Computed values

Calculations on Cd on Mg's site in rutile MgF2 (P42/mnm) with DD-RSH-CAM (remark: this charge state isn't settled) yield a distance from the Cd atom to its nearest neighbour, F (charge +1) of 1.98 Å, a displacement of the Cd atom from the lattice site (charge +1) of 0.02 Å, a distance from the Cd atom to its nearest neighbour, F (charge 0) of 2.15 Å, a displacement of the Cd atom from the lattice site (charge 0) of 0.00 Å, a distance from the Cd atom to its nearest neighbour, F (charge -1) of 2.29 Å and a displacement of the Cd atom from the lattice site (charge -1) of 0.23 Å.